First-principles data

A C atom (in C8H10O2Ru; bonded to O and Ru, and to Pt of the surface; one of 2 alike) of the adsorbed product of the step Ru(dmbd)(CO)3 → Ru(dmbd)(CO)2* + CO* (dmbd = 2,3-dimethylbutadiene) on 0.25 ML O(fcc)/Pt(111)-(2×2) (coverage = 0.94/nm2) was studied in RPBE ΔSCF on r2SCAN+rVV10 geometries (remark: not checked against measurements; the program warned about the relaxation's electronic state; the product may have lower forms), where its C 1s core-level shift (CLS), vacuum-referenced by adding the adsorbate-free surface's work function, from the C with bonded neighbors O and Ru in gaseous Ru(dmbd)(CO)3 equals -1.60 eV.
A C atom (in C9H17N2Zr; bonded to H, 2 C and Zr; one of 5 alike) of the adsorbed product of the step Si-H* + ZrCp(NMe2)3 → Si-Zr(C5H5)(NMe2)2* + HNMe2 on H–Si(100)(2×1) with one Si–H bond per dimer atom (coverage = 0.85/nm2) was studied in HSE06 ΔSCF on r2SCAN+rVV10 geometries (remark: not checked against measurements; the product may have lower forms), where its carbon 1s core-level binding-energy shift relative to carbon bonded to H, 2 carbon and Zr in gaseous cyclopentadienyltris(dimethylamino)zirconium equals -0.15 eV.
Within PBEsol ΔSCF on r2SCAN+rVV10 geometries, a C atom (in C4H10AlO3; bonded to 2 H, C and Al) of the adsorbed product of the step O-AlEt2* + O3 → O-AlEt(OOOEt)* (earlier: AlEt3 monomer binds at O-H and loses Et as C2H6) on α-cristobalite SiO2(101) with 4.9 single silanols per nm² (coverage 0.61 per nm²) (remark: not checked against measurements; the product may have lower forms) is found to have a carbon 1s core-electron binding energy shift (ΔCEBE) from C bonded to 2 H, C and Al in an isolated Al(C₂H₅)₃ molecule of -0.41 eV.
A C atom (in C2H5Ga; bonded to 2 H, C and Ga) of the adsorbed product of the step O-H* + O-GaEt2* → (O)2GaEt* + C2H6 (earlier: GaEt3 binds at O-H and loses Et as C2H6) on hydroxylated β-Ga2O3(010), with 5.8 terminal OH and 5.8 bridging OH per nm² (coverage 0.73 per nm²) was studied in r2SCAN ΔSCF on r2SCAN+rVV10 geometries (remark: not checked against measurements; the product may have lower forms), where its core-level binding-energy shift of C 1s with respect to C bonded to 2 H, C and Ga in GaEt3 vapor equals -0.90 eV, its initial-state contribution to the C 1s core-level shift relative to C bonded to 2 H, C and Ga in gas-phase GaEt3 equals -0.06 eV and its final-state (screening) part of the C 1s shift (relative to C bonded to 2 H, C and Ga in gaseous GaEt3) equals -0.84 eV.
Within PBEsol ΔSCF on r2SCAN+rVV10 geometries, a C atom (bonded to 2 C and N) of intact adsorbed aniline on bare Si0.5Ge0.5(100) in the p(2×2) buckled-dimer reconstruction (coverage = 0.82/nm2) (remark: not checked against measurements; one random arrangement of the alloy; less sure, as electrons probably drifted into a level that the hole pulls down) is found to have a ΔBE(C 1s) vs. C bonded to N and 2 C in C6H5NH2(g) of -0.09 eV.
A C atom (bonded to 3 H and O) of intact adsorbed MeOH on bare amorphous HfO2 (coverage 0.84 per nm²) was studied in PBEsol ΔSCF on r2SCAN+rVV10 geometries (remark: not checked against measurements; one small patch, and a learned potential made the glass; at best metastable, as a reacted form is lower), where its C 1s BE shift referenced to C with 3 H and one O as bonded neighbours in methanol vapour equals -0.43 eV.
A C atom (bonded to H and 2 C, and to Ti of the surface; one of 2 alike) of intact adsorbed CoCp(CO)2 on clean TiN(100) surface (coverage = 0.86/nm2) was studied in RPBE ΔSCF on r2SCAN+rVV10 geometries (remark: not checked against measurements; partly dissociated, with a bond stretched by over 18%), where its core-level C 1s binding-energy shift (relative to C bonded to H, 2 C and Co in gaseous CoCp(CO)2, after adding the adsorbate-free surface's work function) equals -3.89 eV.
A C atom (in CH2; bonded to 2 H, and to 2 Al of the surface) of the adsorbed product of the step Me* → CH2* + H* (earlier: Me is adsorbed alone) on Al(111) (clean surface) (coverage = 0.91/nm2) was studied in PBEsol ΔSCF on r2SCAN+rVV10 geometries (remark: not checked against measurements; the product may have lower forms), where its XPS chemical shift of C 1s vs. C bonded to 4 H in CH4(g) (adsorbate-free surface work function added) equals -4.01 eV.
Within r2SCAN ΔSCF on r2SCAN+rVV10 geometries, a C atom (bonded to H, 2 C and Mo; C-C 1.39 to 1.42 Å, C-Mo 2.42 Å; one of 5 alike) of intact adsorbed Mo(C6H6)2 on bare W(110) (coverage 0.88 per nm²) (remark: not checked against measurements; partly dissociated, with a bond stretched by over 18%; a charge-transfer final state, so the main line may lie higher) is found to have a core-level C 1s binding-energy shift (relative to C bonded to H, 2 C and Mo in gaseous Mo(C6H6)2, after adding the adsorbate-free surface's work function) of 0.03 eV and a final-state (screening) part of the C 1s shift (relative to C bonded to H, 2 C and Mo in gaseous Mo(C6H6)2, after adding the adsorbate-free surface's work function) of -2.14 eV.
Within CCSD(T) with a fixed core hole on r2SCAN+rVV10 geometries, a C atom (bonded to 3 H and C; one of 2 alike) of gaseous acetone (gas phase, single molecule) is found to have a C 1s core-level shift with respect to C bound to 4 H atoms in gaseous CH4 of 0.29 eV.
A C atom (in C2H5S; bonded to 2 H, C and S) of reacted EtSH (split into C2H5S (on Si) and H (on C)) on bare 4H-SiC(11-20) (coverage 0.93 per nm²) was studied in r2SCAN ΔSCF on r2SCAN+rVV10 geometries (remark: not checked against measurements; other products may be lower), where its C 1s chemical shift relative to C bonded to 2 H, C and S in gas-phase ethyl mercaptan equals -1.42 eV, its initial-state part of the C 1s shift (relative to C bonded to 2 H, C and S in gaseous EtSH) equals 0.58 eV and its final-state (screening) part of the C 1s shift (relative to C bonded to 2 H, C and S in gaseous EtSH) equals -2.00 eV.
Within HSE06 ΔSCF on r2SCAN+rVV10 geometries, a C atom (in C2H6AlO; bonded to 3 H and C) of the adsorbed product of the step O-AlEt2* + H2O → O-AlEt(OH)* + C2H6 (earlier: AlEt3 monomer binds at O-H and loses Et as C2H6) on hydroxyl-covered hexagonal La2O3(0001) bearing 10.0 OH groups per square nanometer (coverage = 0.83/nm2) (remark: not checked against measurements; one of several forms of this termination; the surface is metastable, as it has a lower form; the product may have lower forms; a little less sure, as it converged slowly) is found to have a C 1s binding energy shift relative to C bonded to 3 H and C in gas-phase AlEt3 of -1.26 eV.
A C atom (in C12H29N3Ta; bonded to 3 H and C; one of 7 alike) of the adsorbed product of the step N-H* + Ta(NtBu)(NEt2)3 → N-Ta(NtBu)(NEt2)2* + HNEt2 on β-Si3N4(0001) slab terminated by 6.0 NH2 and 6.0 NH per square nanometer of surface (coverage = 0.67/nm2) was studied in HSE06 ΔSCF on r2SCAN+rVV10 geometries (remark: not checked against measurements; the product may have lower forms), where its core-level C 1s binding-energy shift (relative to C bonded to 3 H and C in gaseous Ta(NtBu)(NEt2)3, C-C 1.53 Å) equals -0.68 eV.
A C atom (in C6H16N2Ti; bonded to 3 H and C; one of 2 alike) of the adsorbed product of the step O-H* + O-Ti(NEtMe)3* → (O)2Ti(NEtMe)2* + HNEtMe (earlier: Ti(NEtMe)4 binds at O-H and loses NEtMe as HNEtMe) on hydroxyl-covered anatase TiO2(001) with a terminal OH density of 4.7 × 10¹⁴ cm⁻² (coverage = 0.78/nm2) was studied in r2SCAN ΔSCF on r2SCAN+rVV10 geometries (remark: not checked against measurements; the real surface's full reconstruction is left out; the product may have lower forms), where its core-level C 1s binding-energy shift (relative to C bonded to 3 H and C in gaseous Ti(NEtMe)4) equals 0.28 eV, its initial-state part of the C 1s shift (relative to C bonded to 3 H and C in gaseous Ti(NEtMe)4) equals 0.97 eV and its final-state (screening) part of the C 1s shift (relative to C bonded to 3 H and C in gaseous Ti(NEtMe)4) equals -0.69 eV.
A C atom (in a molecule with no bond to the surface; bonded to 3 H and C; one of 2 alike) of intact adsorbed iPrOH on hydroxylated α-Al2O3(0001) surface with 15.3 bridging OH groups per nm² (coverage = 0.73/nm2) was studied in r2SCAN ΔSCF on r2SCAN+rVV10 geometries (remark: not checked against measurements), where its C 1s BE shift relative to C bonded to 3 H and C in isolated gas-phase IPA, 2-atom average equals -1.04 eV, its initial-state part of the C 1s shift (relative to C bonded to 3 H and C in gaseous iPrOH, a mean over 2 such atoms) equals -0.11 eV and its final-state (screening) part of the C 1s shift (relative to C bonded to 3 H and C in gaseous iPrOH, a mean over 2 such atoms) equals -0.93 eV.
A C atom (in C2H6N; bonded to 3 H and N; C-N 1.45 Å; one of 2 alike) of the adsorbed product of the step Hf(NMe2)3* → Hf(NMe2)2* + NMe2* (earlier: Hf(NMe2)4 dissociates at its bond to NMe2) on bare amorphous InGaZnO4 substrate (coverage = 0.86/nm2) was studied in r2SCAN ΔSCF on r2SCAN+rVV10 geometries (remark: not checked against measurements; one small patch, and a learned potential made the glass; the product may have lower forms), where its C 1s core-level shift (CLS) vs. C bonded to 3 H and N in gas-phase TDMAH, averaged over 8 such atoms equals 0.03 eV, its ΔE_IS(C 1s) relative to C bonded to 3 H and N in gaseous Hf(NMe2)4, averaged over 8 such atoms equals 0.93 eV and its ΔBE_final(C 1s) vs. gas-phase TDMAHf, C with 3 H and N neighbours, mean over 8 such atoms equals -0.90 eV.
Within PBEsol ΔSCF on r2SCAN+rVV10 geometries, a C atom (bonded to 3 H and C) of intact adsorbed BuSH on bare Ge(100) in the p(2×2) buckled-dimer reconstruction (coverage = 0.78/nm2) (remark: not checked against measurements) is found to have a core-level C 1s binding-energy shift (relative to C bonded to 3 H and C in gaseous BuSH) of -1.14 eV.
A C atom (bonded to 3 H and N; one of 2 alike) of intact adsorbed SiH3(NMe2) on (110) surface of molybdenum with a 2×1 superstructure of oxygen in threefold hollows at half-monolayer coverage (coverage = 0.89/nm2) was studied in RPBE ΔSCF on r2SCAN+rVV10 geometries (remark: not checked against measurements; at best metastable, as a reacted form is lower; the hole is probably overscreened in this small cell), where its core-level C 1s binding-energy shift (relative to C bonded to 3 H and N in gaseous SiH3(NMe2), after adding the adsorbate-free surface's work function) equals -0.77 eV.
A C atom (bonded to H and 2 C; one of 3 alike) of intact adsorbed ZrCp(NMe2)3 on hydroxylated monoclinic ZrO2(-111), with 4.5 bridging OH per nm² (coverage 0.75 per nm²) was studied in r2SCAN ΔSCF on r2SCAN+rVV10 geometries (remark: not checked against measurements; partly dissociated, with a bond stretched by over 18%; a bond of the surface opens), where its carbon 1s core-level binding-energy shift relative to carbon bonded to H, 2 carbon and Zr in gaseous cyclopentadienyltris(dimethylamino)zirconium equals -1.60 eV, its initial-state part of the C 1s shift (relative to C bonded to H, 2 C and Zr in gaseous ZrCp(NMe2)3) equals -0.56 eV and its final-state (screening) part of the C 1s shift (relative to C bonded to H, 2 C and Zr in gaseous ZrCp(NMe2)3) equals -1.04 eV.
A C atom (in C6H18HfN3; bonded to 3 H and N; one of 6 alike) of the adsorbed product of the step O-H* + Hf(NMe2)4 → O-Hf(NMe2)3* + HNMe2 on AlN(10-10), with one OH on each top Al and one H on each top N (coverage 1.08 per nm²) was studied in r2SCAN ΔSCF on r2SCAN+rVV10 geometries (remark: not checked against measurements; the surface is metastable, as it has a lower form; the product may have lower forms), where its C 1s core-level shift (CLS) vs. C bonded to 3 H and N in gas-phase TDMAH, averaged over 8 such atoms equals -1.10 eV, its ΔE_IS(C 1s) relative to C bonded to 3 H and N in gaseous Hf(NMe2)4, averaged over 8 such atoms equals -0.20 eV and its ΔBE_final(C 1s) vs. gas-phase TDMAHf, C with 3 H and N neighbours, mean over 8 such atoms equals -0.90 eV.
Within RPBE ΔSCF on r2SCAN+rVV10 geometries, a C atom (in C6H18HfN3; bonded to 3 H and N; C-N 1.47 Å; one of 5 alike) of reacted HfCp(NMe2)3 (split into C6H18HfN3 (on Si and Ti) and C5H5 (on Ti)) on bare C54-TiSi2(001) (coverage 0.64 per nm²) (remark: not checked against measurements; the thin slab distorts; the surface is metastable, as it has a lower form; other products may be lower) is found to have an E_B(C 1s) + Φ(adsorbate-free surface) − E_B(C 1s, C bonded to 3 H and N in gas-phase HfCp(NMe2)3) of -1.49 eV.
Within r2SCAN ΔSCF, a substitutional cobalt impurity in diamond (carbon) (charge +1, atom: C with 3 C at 1.51 Å and 1 Co at 1.74 Å, 1.7 Å from the defect) (remark: such values missed their lab check; one k-point can split like atoms by about 0.3 eV; less sure, as charge may have moved towards the hole) is found to have a C 1s core-level shift relative to the perfect crystal of 0.11 eV and a final-state contribution to the C 1s core-level shift relative to the perfect crystal of -0.49 eV.
Within r2SCAN ΔSCF on r2SCAN+rVV10 geometries, a C atom (in CO; bonded to O, and to 3 Pd of the surface) of the adsorbed product of the step CoCp(CO)2 → Co(C5H5)(CO)* + CO* on Pd(111) (clean surface) (coverage = 0.95/nm2) (remark: not checked against measurements; may be in another magnetic state; the product may have lower forms) is found to have a C 1s CLS (ref. C bonded to O and Co in gaseous Co(C5H5)(CO)2, work function of the adsorbate-free surface added) of -1.97 eV, an initial-state part of the C 1s shift (relative to C bonded to O and Co in gaseous CoCp(CO)2, after adding the adsorbate-free surface's work function) of 0.95 eV and a final-state (screening) part of the C 1s shift (relative to C bonded to O and Co in gaseous CoCp(CO)2, after adding the adsorbate-free surface's work function) of -2.92 eV.
Within CCSD(T) with a fixed core hole on r2SCAN+rVV10 geometries, a C atom (bonded to 3 H and C) of gaseous ethanethiol (EtSH) (gas phase, single molecule) is found to have a C 1s core-level shift with respect to C bound to 4 H atoms in gaseous CH4 of 0.05 eV.
Within PBEsol ΔSCF on r2SCAN+rVV10 geometries, a C atom (bonded to 3 H and N; C-N 1.49 Å; one of 5 alike) of intact adsorbed Al(NMe2)3 on CoSi2(111) (bare, Si-Co-Si termination) (coverage = 0.91/nm2) (remark: not checked against measurements) is found to have a core-level C 1s binding-energy shift (relative to C bonded to 3 H and N in gaseous Al(NMe2)3, after adding the adsorbate-free surface's work function) of -0.41 eV.
Within r2SCAN ΔSCF on r2SCAN+rVV10 geometries, a C atom (bonded to 3 H and N; one of 8 alike) of intact adsorbed Ti(NMe2)4 on bare Cu(111) (coverage 0.67 per nm²) (remark: not checked against measurements) is found to have a core-level C 1s binding-energy shift (relative to C bonded to 3 H and N in gaseous Ti(NMe2)4, a mean over 8 such atoms, after adding the adsorbate-free surface's work function) of -0.28 eV, an initial-state part of the C 1s shift (relative to C bonded to 3 H and N in gaseous Ti(NMe2)4, a mean over 8 such atoms, after adding the adsorbate-free surface's work function) of 1.65 eV and a final-state (screening) part of the C 1s shift (relative to C bonded to 3 H and N in gaseous Ti(NMe2)4, a mean over 8 such atoms, after adding the adsorbate-free surface's work function) of -1.93 eV.
A C atom (in a molecule with no bond to the surface; bonded to 3 H and C) of intact adsorbed Pt(MeCp)Me3 on bare NiAl(110) (coverage 1.08 per nm²) was studied in r2SCAN ΔSCF on r2SCAN+rVV10 geometries (remark: not checked against measurements), where its core-level C 1s binding-energy shift (relative to C bonded to 3 H and C in gaseous Pt(MeCp)Me3, after adding the adsorbate-free surface's work function) equals -1.12 eV, its initial-state part of the C 1s shift (relative to C bonded to 3 H and C in gaseous Pt(MeCp)Me3, after adding the adsorbate-free surface's work function) equals 0.46 eV and its final-state (screening) part of the C 1s shift (relative to C bonded to 3 H and C in gaseous Pt(MeCp)Me3, after adding the adsorbate-free surface's work function) equals -1.58 eV.
A C atom (in C2H6Ga; bonded to 3 H and Ga, and to Ta of the surface) of the adsorbed product of the step GaMe3 → GaMe2* + Me* on Ta(110) (clean surface) (coverage = 0.81/nm2) was studied in PBEsol ΔSCF on r2SCAN+rVV10 geometries (remark: not checked against measurements; the product may have lower forms), where its E_B(C 1s) + Φ(adsorbate-free surface) − E_B(C 1s, C bonded to 3 H and Ga in gas-phase GaMe3) equals -1.06 eV.
Within r2SCAN ΔSCF on HSE06 geometries, a C atom (bonded to 2 H at 1.08 to 1.10 Å and 2 Si at 1.96 to 1.99 Å; bonded to the added H; 0.7 Å into the amorphous SiO2 from the interface at the Si face (0001) of 4H-SiC) at interstitial H (charge +1; 1.1 Å into the amorphous SiO2 from the interface at the Si face (0001) of 4H-SiC) in a stack of nitrided SiO2 on the polar faces of 4H-SiC (remark: atoms' shifts narrowly missed their lab check; one small model of the interface; includes this model's interface dipole) is found to have a C 1s core-level shift relative to the mean binding energy inside defect-free 4H-SiC of 0.98 eV.
Within CCSD(T) with a fixed core hole on r2SCAN+rVV10 geometries, a C atom (bonded to H and 2 N) of gaseous imidazole (isolated molecule) is found to have a C 1s core-level shift with respect to C bound to 4 H atoms in gaseous CH4 of 1.16 eV.
A C atom (bonded to H and 2 C; one of 4 alike) of intact adsorbed benzotriazole on clean (100) facet of the cubic polymorph of TaN (distorted structure) (coverage = 0.65/nm2) was studied in RPBE ΔSCF on r2SCAN+rVV10 geometries (remark: not checked against measurements; the thin slab distorts; the surface is metastable, as it has a lower form; the slab is probably too thin, so it may be 0.4 eV off), where its core-level C 1s binding-energy shift (relative to C bonded to H and 2 C in gaseous benzotriazole, a mean over 4 such atoms, after adding the adsorbate-free surface's work function) equals -2.47 eV.
A C atom (in C2H5Ga; bonded to 3 H and C) of reacted GaEt3 (split into C2H5Ga (on Ir) and 2 × C2H5 (on Ir)) on Ir(111) (clean surface) (coverage = 0.98/nm2) was studied in PBEsol ΔSCF on r2SCAN+rVV10 geometries (remark: not checked against measurements; other products may be lower; a charge-transfer final state, so the main line may lie higher), where its C 1s core-level shift vs. C bonded to 3 H and C in gaseous TEGa (adsorbate-free surface work function added) equals -0.23 eV.